We ran HSE06 on rhombohedral TaPt (space group R-3m) (remark: doubtful: it includes the strain energy of another functional's geometry) and found that its formation energy is -0.41 eV per atom.